Computed values

| compound | case | functional | remark | work of cleaving inside the W, leaving its interfacial layer attached [J/m²] |
|---|---|---|---|---|
| coherent interface of W(001) with TiN(001) | lattices matched 1:1 by surface cells, in-plane rotation 0°, TiN lattice strained to fit by 5.9% and 5.9% | RPBE | not checked against measurements; an idealized interface; the partner is strained, as a thick film wouldn't be; a lower structure may exist | 7.36 |